Simulation summary

NaInTeSe (I212121) by at 1550 nm, r²SCAN carried to HSE06's gap by Miller's rule → NLO coefficient d at 1550 nm for parallel fundamental and second-harmonic polarizations in the optimum orientation 29.93 pm/V, orientationally averaged second-order non-linear coefficient d for a 1550 nm pump 21.91 pm/V, squared phase-matched non-linear coefficient over refractive index cubed at 1550 nm 0.00 pm²/V², maximum phase-matched d_eff at 1550 nm 0.00 pm/V
NaNbS6 (No. 9) by at 1550 nm, r²SCAN carried to HSE06's gap by Miller's rule → NLO coefficient d at 1550 nm for parallel fundamental and second-harmonic polarizations in the optimum orientation 9.04 pm/V, orientationally averaged second-order non-linear coefficient d for a 1550 nm pump 5.70 pm/V, squared phase-matched non-linear coefficient over refractive index cubed at 1550 nm 2.90 pm²/V², maximum phase-matched d_eff at 1550 nm 5.72 pm/V